DFT results

According to rev-vdW-DF2, AlH(CH3)2I adsorbed on the Al/Sc termination of Al3Sc(111) (remark: some starts fell apart, so it may be short-lived) has a shortest bond from adsorbate Al to surface Sc of 3.44 Å, a shortest bond from adsorbate H to surface Al of 1.89 Å, a shortest bond from adsorbate H to surface Sc of 2.10 Å, a shortest bond from adsorbate I to surface Sc of 3.02 Å, a Al-C bond length within the adsorbate of 1.96 Å and a Al-H bond length within the adsorbate of 1.81 Å.